Simulation summary

Crystal; Space group; Case; Theory; Remark; Result
dissociation of adsorbed SiH2Cl2 into adsorbed SiHCl2 and H on the Cl-covered, Si-terminated CoSi2(111) surface (9.0 Cl nm⁻²); -; supercell area of 1.12 nm²; rev-vdW-DF2; "the surface itself rearranges; the layer rearranges into a higher form than its reference, and a lower one may exist; may include a further rebuilding of the surface; a lower path may have been missed"; "Si-H bond length in the transition state (breaking bond) 1.78 Å; abs(ν_imag) at the TS, rigid slab 795 cm^-1; net Bader charge on the adsorbate in the activated complex -0.16 e; ΔE_ZPE‡ for the forward reaction -0.09 eV"
glassy GeSe; -; reaction Ge-Ge + H2 → Ge-H + H-Ge of one molecule with one Ge-Ge bond, single site chosen for a low-energy TS: bond length 2.65 Å, Ge under attack bound to 2 Se and 2 Ge, departing Ge bound to 2 Se and 2 Ge with angles of 92°, 114° and 116° to that bond; PBE0-D3(BJ) on r2SCAN+rVV10 geometries; "not checked against measurements; a learned potential made the glass"; E(pre-reaction complex) − E(empty glass) − E(free molecule) 0.13 eV
Ru(0001) slab with an ordered (2×2) overlayer of O adatoms in threefold hcp positions (¼ monolayer); -; "surface Ru atom (bonded to 9 Ru, and to C of the adsorbate; 1.1 Å below the adsorbate-free surface's top heavy atom) beside intact adsorbed CpH, surface concentration Γ = 0.99 nm⁻²"; r2SCAN ΔSCF on r2SCAN+rVV10 geometries; "its lab check passed, but had no case like this; a bond of the surface opens"; "Ru 3d5/2 BE (vs. EF, one-point calibration to experiment) 279.61 eV; ΔBE(Ru 3d5/2) vs. the substrate peak -0.38 eV; Ru 3d5/2 core-level shift excluding final-state screening, relative to the same line of the substrate -0.33 eV; final-state component of the Ru 3d5/2 CLS (referenced to the substrate line) -0.05 eV"
grain-boundary Ni in fcc Cu (Σ13 symmetric tilt, plane (510), axis [001]); -; substituted for Cu, areal solute concentration 1.02 atoms/nm²; PBEsol + Landauer transport; "the same calculation in r2SCAN missed its lab check on pure metals' clean boundaries; the solute hardly binds there; the solute's site lies off the boundary plane; may not be converged"; "change in specific resistance relative to the clean grain boundary 0.018 fΩ m²; areal resistance 0.129 fΩ m²; average electron reflection coefficient 12.8 %; area-normalised Landauer conductance, G/A 0.9878 ×10¹⁵ S/m²"
amorphous In-Zn oxide (In:Zn = 1:3); -; "O atom (bonded to 3 In; 3.33 Å from the defect) at an O vacancy holding two H (charge 0; as two H on metals; the missing O was bonded to 3 In and 1 Zn; nearest metals In at 1.7 Å, Zn at 2.3 Å, In at 2.4 Å, In at 2.7 Å and In at 3.6 Å)"; HSE06 on r2SCAN geometries; "such values missed their lab check; a learned potential made the glass"; ¹⁷O C_Q 5.06 MHz
(2×1) Si0.5Ge0.5(100) with one hydrogen atom chemisorbed on each atom of the surface dimers; -; "etch step (*Ge)2GeH2 → the surface without it + GeH2(g) (GeH2 leaving; once the site has reacted with 1 H2), cell area 1.22 nm²"; RPBE//r2SCAN+rVV10; "r2SCAN+rVV10 missed its lab check on barriers; no saddle was found; one random arrangement of the alloy"; activation energy barrier 2.78 eV
wurtzite GaN; P63mc; Li on Ga's site next to a vacancy of N, charge 0, spin 1/2, about Cs symmetry, nucleus: Ga with 4 N at 1.93 to 1.99 Å, 5.27 Å from the atom with the most spin, mean of 2 alike; r2SCAN on HSE06 geometries; this charge is never the stable one; "CQ(⁶⁹Ga) 14.8 MHz; Voronoi spin population of the atom 0.005 electrons"
bare Pd(111); -; "O atom (in OH; bonded to H, and to Pd of the surface; accepting an H bond from O) of reacted H2O2 (split into 2 × OH (on Pd)), coverage 0.95 per nm²"; r2SCAN ΔSCF on r2SCAN+rVV10 geometries; "not checked against measurements; other products may be lower"; "O 1s core-level shift relative to O bonded to H and O in gas-phase H2O2 (adsorbate-free surface's work function added) -6.12 eV; initial-state part of the O 1s shift (relative to O bonded to H and O in gaseous H2O2, after adding the adsorbate-free surface's work function) -1.50 eV; final-state (screening) part of the O 1s shift (relative to O bonded to H and O in gaseous H2O2, after adding the adsorbate-free surface's work function) -4.62 eV"
α-cristobalite SiO2(101) surface with 4.9 single silanols/nm²; -; "etch step (*O)3SiF + HF(g) → (*O)2SiF2 + *OH (HF breaking the Si-O back bond; biaxially strained by +2%), cell area 1.70 nm²"; r2SCAN+rVV10; -; "bond length d_Si–F in the product for the bond formed in the reaction 1.58 Å; bond length d_O–H in the product for the bond formed in the reaction 0.96 Å"
saddle point for the gas-phase GeH3Cl + BH3 → GeH4 + BH2Cl ligand-exchange reaction; -; on the singlet surface; ωB97X-D3(BJ); -; "length of the Ge-Cl bond being cleaved 2.43 Å; Mayer bond order of the breaking Ge–Cl bond 0.49; length of the B-H bond being cleaved 1.25 Å; Mayer bond order of the breaking B–H bond 0.69; forming Ge–H bond length 1.96 Å; forming-bond Ge-H Mayer BO 0.25"
amorphous oxide with a metal composition of In:Ga:Zn = 5:1:6; -; "Zn atom (bonded to 5 O; to 6 O without the defect; 2.67 Å from the defect) at an O vacancy holding one H (charge +1; as H on metal; the missing O was bonded to 2 In and 2 Zn; nearest metals In at 1.8 Å, In at 2.1 Å, Zn at 2.4 Å, Zn at 2.7 Å and Zn at 2.9 Å)"; LAK on r2SCAN geometries; "such values missed their lab check; a learned potential made the glass; includes a lasting rearrangement of the glass"; electric quadrupole interaction constant C_Q(⁶⁷Zn) -20.7 MHz
NbP; No. 109; freestanding 0.66 nm thick membrane with (112) surface orientation, made, asymmetric slab of 6 atomic layers, ordered O adlayer of 3.4 atoms/nm² on the Nb-terminated top surface, T = 300 K, transport along [11-1]; PBEsol on rescaled r2SCAN geometries; not checked against measurements; "ballistic conductance per unit width for a Fermi level shift of -0.2 eV 2.02 G₀/nm; ballistic conductance per unit width for a Fermi level shift of -0.1 eV 1.99 G₀/nm; ballistic conductance per unit width for a Fermi level shift of +0.1 eV 2.31 G₀/nm; ballistic conductance per unit width for a Fermi level shift of +0.2 eV 2.51 G₀/nm"
BN; No. 216; lithium dopant on a boron site, best-case growth conditions for incorporation, μ_Li = -0.7 eV and μ_B = -1.6 eV with the elemental standard states as zero; r2SCAN with HSE06 band edges; "the defect may not keep this charge in a larger cell; not checked against measurements"; E_form at the VBM (q = +2) 5.83 eV
baddeleyite (ZrO2); -; silicon–nitrogen defect pair (Si_{Zr}–N_{O}), charge -1, at a 4-fold site of O, C1 symmetry, local vibrational mode: the highest of 3, mainly a stretch of O-Si; RPBE at r2SCAN's lattice; its lab check passed, but had no case like this; harmonic vibrational frequency 839 cm^-1
(2×1) Ge(100) with F on every dimer atom, one each; -; "etch step (*Ge)GeF3 + Br(g) → *Ge• + GeBrF3(g) (Br• breaking the last Ge-Ge back bond; once the site has reacted with 2 F2), 1.28 nm² supercell"; r2SCAN+rVV10; "this method missed its lab check on barriers; a barrierless path may exist; any barrier to the etchant's arrival is left out; its electronic state is in doubt; semilocal DFT tends to lower or remove radicals' barriers; the saddle covers only a later part of the step; without the halogen atom's spin-orbit coupling"; transition-state energy relative to the separated reactants -1.29 eV
adsorbate-free hexagonal La2O3(0001); -; "surface O atom (bonded to 4 La; 0.8 Å below the adsorbate-free surface's top heavy atom) beside reacted HF (split into F (on La) and H (on O)), surface concentration Γ = 0.83 nm⁻²"; HSE06 ΔSCF on r2SCAN+rVV10 geometries; "its lab check passed, but had no case like this; other products may be lower; a little less sure, as it converged slowly"; O 1s BE (vs. E_vac of the adsorbate-free surface, one-point calibration to experiment) 533.07 eV
bare Al(111); -; ordered monolayer of the thiol C8H18S (R-SH → RS* + ½ H2, R = octyl), 4.84 molecules per nm², 1 per cell; rev-vdW-DF2; "this kind of calculation missed its lab check; such tilts were far too large"; inclination of the molecular tails to the surface normal 33 °
amorphous In-Zn-O with In:Zn = 1:1; -; "O atom (of a hydroxyl; neighbours Zn at 2.03 Å (which has 5 O), In at 2.27 Å (6 O), In at 2.36 Å (5 O); H at 0.984 Å; 0.98 Å from the defect) at interstitial H (charge +1; as a hydroxyl; nearest metals Zn at 2.5 Å, Zn at 2.6 Å, Zn at 2.6 Å, In at 2.6 Å and In at 2.8 Å), broadening of 1 eV, energy axis shifted so the ZnO peak matches experiment"; r2SCAN with half a core hole; "such values missed their lab check; a learned potential made the glass"; "O K-edge absorption threshold (taken at a cross-section of 0.25 Mb) 533.20 eV; absorption-weighted mean photon energy ⟨E⟩ at the O K edge from 528 to 548 eV 540.02 eV; O K-edge XAS peak position (1st of 2 peaks) 536.0 eV; energy of the 2nd of 2 peaks in the O K-edge XANES 540.6 eV"
glassy Hf2Si2O5N2; -; reaction Si-N + HCl → Si-Cl + H-N of one molecule with one Si-N bond, at one 1.78 Å bond picked for a low product and as typical, with the attacked Si bonded to 3 O and 1 N, and the leaving N to 3 Si at angles of 116° and 120° to the bond; PBE0-D3(BJ) on r2SCAN+rVV10 geometries; "the same calculation in r2SCAN+rVV10 missed its lab check on reaction energies; a learned potential made the glass; the search is unsure in glasses with a metal; the molecule falls apart with no barrier"; reaction energy ΔE referenced to the isolated molecule and the bare glass, negative if favorable -1.29 eV
amorphous In-Ga oxide (In:Ga = 1:2); -; "O atom (bonded to 2 Ga; to 3 Ga without the defect; 2.77 Å from the defect) at an O vacancy with one H 3.4 Å away (charge +1; as H on metal; the missing O was bonded to 1 In and 3 Ga; the metals nearest to the vacant site are Ga at 1.8 Å, Ga at 2.0 Å, Ga at 2.2 Å, In at 2.7 Å and Ga at 3.3 Å)"; DFT (r2SCAN); "such values missed their lab check; a learned potential made the glass"; "¹⁷O C_Q 4.40 MHz; EFG asymmetry parameter η 0.62"
the reaction Ir(acac)(CO)2* → Ir(acac)(CO)* + CO* on Ir(111) precovered with 5.0 C2H5 per nm²; -; 1.61 nm² cell, acac: acetylacetonate; harmonic transition-state theory on optB88-vdW//rev-vdW-DF2; "the same calculation in rev-vdW-DF2 missed its lab check on clean surfaces' barriers; may be too fast, as any rise to the separated fragments isn't counted"; "decadic logarithm of the forward rate coefficient in s⁻¹ at 200 °C 11.0; decadic logarithm of the forward rate coefficient in s⁻¹ at 300 °C 11.3; decadic logarithm of the forward rate coefficient in s⁻¹ at 400 °C 11.6; log10(sr) at 300 °C, with sr the reactive sticking coefficient without blocking by the layer 0.0"
CH3CNCH3 adsorbed on Al-terminated NiAl(100); -; -; RPBE//rev-vdW-DF2; the same calculation in rev-vdW-DF2 missed its lab check; formation energy relative to CH4(g), NH3(g) and H2(g) 2.66 eV
adsorbed Zr(CH3) on the Al-terminated ZrAl3(110) slab in the D0₂₃ structure; -; -; optB88-vdW//rev-vdW-DF2; the same calculation in rev-vdW-DF2 missed its lab check; reaction energy of formation from solid zirconium, gaseous CH4 and gaseous H2 0.43 eV
Si(111):F with a single F on every topmost Si atom; -; "Cl atom (in Cl3Zr; bonded to Zr; one of 3 alike) of reacted ZrCl4 (split into Cl3FZr (with F from the slab, on F) and Cl (on Si)), surface concentration Γ = 0.87 nm⁻²"; HSE06 ΔSCF on r2SCAN+rVV10 geometries; "its lab check passed, but had no case like this; an idealized termination; other products may be lower"; Cl 2p3/2 BE (vs. E_vac of the adsorbate-free surface, one-point calibration to experiment) 205.07 eV
a shorted capacitor of polar (Pca21) Hf0.5Zr0.5O2 (001) between Ti-ended TiN(111) electrodes; -; 8 cation planes thick, ordered alloy, rock-salt TiN strained to fit the film, abrupt single-domain model, polarization counted from cubic fluorite, with Zr in place of all the outermost cations at its top interface, polarized away from the top interface, at the interface that the polarization points toward; r2SCAN+rVV10; "not checked against measurements; the film became distorted at an interface; the film reconstructed here"; "areal number density of film O to electrode Ti contacts 22.7 per nm²; closest O(film)···Ti(electrode) contact 2.09 Å; mean contact distance between the film's oxygen and the electrode's titanium atoms 2.18 Å; areal number density of film Hf to electrode Ti contacts 12.6 per nm²; closest Hf(film)···Ti(electrode) contact 2.86 Å; mean contact distance between the film's hafnium and the electrode's titanium atoms 3.27 Å"
the reaction Rh(CF3C(O)CC(CF3)O)(CO)2* → Rh(CO)2* + CF3C(O)CC(CF3)O* on Rh(211); -; -; RPBE//rev-vdW-DF2; the barrier may be too low, as DFT didn't follow the whole path; Ea from the adsorbed reactant 1.07 eV
cubic Y2O3; Ia-3; Ge on Y's site next to interstitial O, charge +2, spin 1/2, on the Y site with 6 O at a mean 2.28 Å, about C1 symmetry, nucleus: Y with 7 O at 2.23 to 2.54 Å, 2.26 Å from the atom with the most spin; PBEsol on HSE06 geometries; the isotropic part lacks core polarization; "isotropic part of the ⁸⁹Y hyperfine tensor 3.57 MHz; axial component b of the ⁸⁹Y hyperfine tensor (where A∥ = a + 2b) 0.17 MHz"
hydroxyl-terminated monoclinic HfO2(-111) with 2.3 terminal and 2.3 bridged OH per nm²; -; those unreacted O-H bonds that were held in place (4 per cell) around the step O-H* + HfCp2Cl2 → O-Hf(C5H5)2Cl* + HCl, 1.3 nm² surface cell; finite-field PBEsol; "not checked against measurements; other bonds also changed, which the equation doesn't show; the product may have lower forms; each bond is taken as a local mode"; total integrated IR intensity of their stretching bands after the step (out-of-plane polarization) 35 km/mol
amorphous In-Zn oxide (In:Zn = 5:1); -; "In atom (with a share of the trapped electrons; neighbours O at 2.17, 2.24, 2.25 and 2.26 Å; nearest metal In at 2.86 Å; 1.8 Å from the defect) at an O vacancy with one H 2.1 Å away (charge -1; as H on metal; the missing O was bonded to 3 In; the metals nearest to the vacant site are In at 1.7 Å, In at 1.8 Å, In at 2.2 Å, In at 3.6 Å and In at 3.9 Å)"; DFT (r2SCAN); "such values missed their lab check, which had only other elements; a learned potential made the glass; the structure isn't a minimum in HSE06; metals trap two of the electrons, and in HSE06 such forms are almost never as stable as charge +1; the sign means little, as η is near 1"; "C_Q (e²qQ/h) of ¹¹⁵In 190 MHz; EFG asymmetry parameter η 0.93"
P dopant on the N sublattice at the (10-10)-plane 180° domain wall in wurtzite AlN; -; zigzag inversion domain boundary (IDB*), charge state q = 0, one defect per 185 Å² of wall; r2SCAN+rVV10; not checked against measurements; "trapping energy of the defect at the domain wall, positive if attractive 0.040 eV; abs(E_domain 1 − E_domain 2) of the defect 0.000 eV"
an N dangling bond (backed by three Ga) with added H near the interface of HfO2 on GaN(0001); -; 1.2 Å into the GaN from interface 2, the N face, (000-1), of GaN against HfO2; HISS; "one site in one model; a lower structure may be missing; not checked against measurements"; "energy required to remove the H atom to a free neutral atom at fixed defect charge 0 4.73 eV; binding energy of H in the p-type limit (EF at the GaN VBM, free-atom reference, positive if bound) 4.73 eV; hydrogen binding energy referenced to the isolated atom (Fermi energy at the center of the GaN bandgap, positive if favorable) 3.91 eV; BE w.r.t. free H atom (positive = bound, EF at GaN CB edge) 1.88 eV"
Re; No. 194; oxygen interstitial, O at its preferred site, with 4 Re in its coordination shell; DFT (r2SCAN); -; "minimum O-Re distance 1.93 Å; O offset from the nearest ideal Re position 1.52 Å"